Computed values

At the transition-state theory on r2SCAN+rVV10 level, the reaction [CHO2]* + Hf(NMe2)4 → NMe2* + [CHO2]Hf(NMe2)3* (Hf(NMe2)4 = tetrakis(dimethylamido)hafnium) at a full inhibitor layer of HCOOH (bound by HCOOH → CHO2* + ½ H2; 7.4 per nm²) on bare W(110) (1.48 nm² cell, gas at 10 Pa) (remark: not checked against measurements; from a constrained structure, not a true saddle; the final products' energy is unknown; with estimated vibrations) shows a log10 of the net rate per site in s⁻¹, ignoring competing reactions (150 °C) of -52.1, a log10 of the net rate per site in s⁻¹, ignoring competing reactions (250 °C) of -43.5 and a log10 of the net rate per site in s⁻¹, ignoring competing reactions (350 °C) of -37.6.